Simulation summary

monoclinic InGaZnO4 (space group P2/m), Ga-site vacancy (VGa), Ga and Zn ordered in rows, charge 0, spin 1/2, about C1 symmetry, nucleus: Zn with 5 O at 1.95 to 2.24 Å, 2.94 Å from the atom with the most spin by r²SCAN on HSE06 geometries (remark: the state is in doubt; the isotropic part lacks core polarization) → ⁶⁷Zn Fermi contact parameter a -8.11 MHz, Zn-67 anisotropic HFCC A_dip (A∥ = A_iso + 2A_dip) -0.61 MHz
clean TiN (100) facet, bis(ethylcyclopentadienyl)ruthenium adsorbed on a full inhibitor layer of methanethiol (bound by MeSH → CH3S* + ½ H2; 6.2 per nm²), 1.78 nm² of surface per supercell by optB88-vdW//r²SCAN+rVV10 (remark: not checked against measurements) → molecular ΔE_ads (negative for binding) -0.91 eV
hydroxylated α-cristobalite SiO2(101) (single silanols, 4.9 OH/nm²), C atom (bonded to 3 H and O; one of 3 alike) of intact adsorbed Al(OMe)3, surface coverage 0.61 nm⁻² by r²SCAN ΔSCF on r²SCAN+rVV10 geometries (remark: its lab check passed, but had no case like this) → C 1s core-level binding energy (CLBE, from the surface's pre-adsorption vacuum level, aligned to one measured peak) 291.80 eV
zinc-blende GaAs (space group F-43m), vacancy on As's site, charge +3, no free-carrier scattering, 1e20 defects/cm³, 300 K, relaxation-time approximation by HSE06 (partly with r²SCAN force constants) + T-matrix and Boltzmann transport (remark: the same calculation in r2SCAN missed its lab check on dopants that give free carriers; the defect's scattering is probably a little low; a lower structure may have been missed; this charge state may not be the stable one) → 50% accumulation frequency of the lattice thermal conductivity 1.2 THz, MFP at the 50% point of the phonon thermal conductivity accumulation function 170 nm
substitutional S on one Si site 0.6 Å below the Si-terminated C54-TiSi2(111) surface, axis convention a < b < c by BEEF-vdW on rescaled rev-vdW-DF2 geometries (remark: the same calculation in rev-vdW-DF2 missed its lab check on pure metals; the clean surface is partly reconstructed) → reaction energy for substituting S for Si, consuming H2S(g) and releasing H2(g) and Si(s) -1.09 eV, solute segregation energy (zero at the corresponding site 4.4 Å deep, negative where this site is more stable) -1.35 eV
pristine molybdenum (110) substrate, C atom (in C5MoO5; bonded to O and Mo, and to 3 Mo of the surface; one of 3 alike) of the adsorbed product of the step Mo(CO)6 → Mo(CO)5* + CO*, surface coverage 0.89 nm⁻² by PBEsol ΔSCF on r²SCAN+rVV10 geometries (remark: its lab check passed, but had no case like this; the product may have lower forms) → C 1s XPS peak position on a Fermi-referenced binding-energy scale calibrated with one measured line 284.83 eV
single BN sheet on a polar monolayer Al2Se3 substrate of the α-In2Se3 structure type, √7×√7 on √3×√3 cells, rotated by 11°, the polar layer strained to fit, as the polar layer's dipole switches from away from BN to toward it by HSE06-D3(BJ) on r²SCAN+rVV10 geometries (remark: not checked against measurements) → area-normalized energy change 0.53 meV/Å^2, Δ[φ(vacuum above) − φ(vacuum below)] 3.772 V
reaction of PtCl2(CO)2 with HCOOH to form Pt(HCOO)Cl(CO)2 and HCl in the gas phase by ωB97X-D3(BJ) → Pt-O distance (new bond, first product) 2.01 Å, Mayer bond order of the new Pt-O bond in the first product 0.57, charge on Pt in the first product from Hirshfeld population analysis 0.37 e, length of the new hydrogen–chlorine bond in the second reaction product 1.28 Å, Mayer's bond order for the new hydrogen-chlorine bond in the second-listed product 0.99
atomic Co adsorbed on Si-terminated CoSi2(111) precovered with 8.1 Cl per nm², 1.12 nm² cell by rev-vdW-DF2 (remark: this method missed its lab check on clean surfaces; the surface itself rearranges) → formation energy referenced to solid Co 0.36 eV, E_ads − E_ads(clean surface), positive if weaker 0.60 eV
aminated monoclinic HfO2(001), with 3.8 bridging NH2 and 3.8 bridging OH per nm², reaction N-H* + HfCl4 → N-HfCl3* + HCl (first ligand exchange), slab model with a 1.06 nm² lateral cell by RPBE//r²SCAN+rVV10 (remark: not checked against measurements) → precursor-state adsorption energy before reaction (negative = bound) -0.30 eV, reaction energy at the most stable site found, from separated reactants to separated products 0.60 eV
amorphous mixed oxide of indium, gallium and zinc in the atomic proportions 1:3:2, Ga atom (bonded to 4 O; 3.58 Å from the defect) at an O vacancy holding one H (charge +1; as H on metal; the missing O was bonded to 1 In, 1 Ga and 2 Zn; nearest metals Ga at 1.7 Å, Zn at 2.1 Å, Zn at 2.3 Å, In at 2.8 Å and Ga at 3.5 Å) by HSE06 on r²SCAN geometries (remark: such values missed their lab check; a learned potential made the glass) → gallium-71 quadrupolar coupling C_Q 8.6 MHz
zinc blende ZnO with Ca on 33.3% of the cation sites, stress-free, one quasi-random Zn32Ca16O48 cell by r²SCAN+rVV10 → effective coordination number of zinc 4.0, average first-shell bond length of Zn 1.981 Å, effective coordination number of calcium 4.0, average first-shell bond length of Ca 2.214 Å, effective coordination number of oxygen 3.7, average first-shell bond length of O 2.029 Å